According to LAK, hafnium niobium oxide (HfNbO4) (#115) (remark: doubtful: it includes the strain energy of another functional's geometry) has an enthalpy of formation of -3.25 eV/atom.
According to MACE-MPA-0 (machine-learned potential), NaLaHf2O6 (Cmmm) (remark: without LO-TO splitting) has a highest Γ-point phonon frequency of 771 cm⁻¹.
According to PBE, BaO6SnSrTi (#47) (at 5 GPa) has a theoretical Eg (direct) of 2.944 eV.
According to PBE, MgSiP2 (R-3m) has an enthalpy of formation of -0.22 eV/atom.
At the r²SCAN level, titanium platinum nickel germanide (Ti4Pt3NiGe4) (#160) (+1.5% biaxial strain in the (0001) plane) shows a hole conductivity effective mass (directional harmonic mean) of 0.661 m0, a strain energy per atom of 6.869 meV/atom and a mean in-plane normal stress in the tension-positive convention of 4.431 GPa.
At the SCAN level, intermetallic PtZnAl2 (#164) shows an electronic density of states near the Fermi level (within about 0.2 eV) of 0.422 states/eV per atom and a ⟨vF⟩ of 8.688 10⁵ m/s.
According to optB88-vdW, gallium phosphide (Ga4P3) (#166) (remark: doubtful: it includes the strain energy of another functional's geometry) has an enthalpy of formation of -0.06 eV/atom.
According to PBE, platinum nickel silicide (PtNi4Si10) (#71) has a volume per atom of 14.1 A^3/atom.
According to PET-OMAD-S (machine-learned potential), safflorite (As2Co) (#58) (-1% uniaxial strain along [100]) has a strain energy per atom of 0.718 meV/atom and a σ (uniaxial, tension positive) of -1.510 GPa.
According to PET-OMat-S (machine-learned potential), vanadium titanium cobalt silicide (VTiCoSi2) (#119) has an enthalpy of formation of -0.18 eV/atom.
At the PBE+D3(BJ) level, VNb3S4Se4 (P-3m1) (+2% biaxial strain in the (0001) plane, other dimensions held) shows a net magnetization of 0.07 μB per atom.
At the PBEsol level, lutetium indium gallium oxide (Lu2InGaO6) (#187) shows a bulk modulus B0 of 170 GPa.
At the PBE+D3(BJ) level, WMo3S7Te (P3m1) (+2% biaxial strain in the (0001) plane) shows a lattice parameter along the a axis of 3.253 angstrom, a unit-cell parameter c of 24.44 angstrom, a density ρ of 6.108 g/cc, a mean nearest-neighbor separation of 2.445 angstrom, a minimum first-shell coordination distance d_min of Te of 2.702 angstrom and a longest Te bond length in the first coordination shell of 2.702 angstrom.
At the PBEsol level, copper titanium tungsten oxide (Cu2TiWO6) (#148) shows a density ρ of 7.290 g/cc, a mean nearest-neighbor separation of 1.947 angstrom, a lattice parameter along the a axis of 5.092 angstrom, a unit-cell parameter c of 13.84 angstrom and an average Ti-site bond length (6 nearest neighbors) of 1.978 angstrom.
At the LDA level, niobium molybdenum sulfide (NbMoS4) (#187) shows a volume per atom of 17.6 A^3/atom.
According to PET-OMAD-S (machine-learned potential), CMo2NTi2 (#119) (+2.4% biaxial strain in the (100) plane) has a strain energy per atom of 15.14 meV/atom and a mean in-plane normal stress in the tension-positive convention of 8.148 GPa.
According to PET-MAD-S 1.6 (machine-learned potential), yttrium scandium indium nitride (Y2ScIn3N6) (#5) (+0.8% uniaxial strain along [001]) has a strain energy per atom of 0.723 meV/atom and a σ (uniaxial, tension positive) of 2.141 GPa.
At the optB88-vdW level, Pb3SnS4 (P4/mmm) shows a volume per atom of 26.5 A^3/atom.
At the PBEsol level, tin selenide (SnSe) (#194) shows a theoretical energy gap of 0.00 eV. Measurements on SnSe (orthorhombic distorted rocksalt) find a band gap of 0.9 eV.
At the B3LYP level, ordered CdSe0.5Te0.5 (#160) shows a theoretical Eg (direct) of 1.254 eV.
At the SCAN level, VNiSi (F-43m) shows a net magnetization of 0.33 μB per atom.
At the PBEsol level, cubic BaTiO3 (Pm-3m) shows a lowest zone-center optical phonon frequency (negative if imaginary) of -197.8 cm⁻¹.
According to PBEsol, cobalt antimonide (CoSb2) (#205) has a lowest zone-center optical phonon frequency (negative if imaginary) of 45.17 cm⁻¹.
According to PBE, intermetallic Tm2Ni15Ga2 (#166) has an enthalpy of formation of -0.27 eV/atom.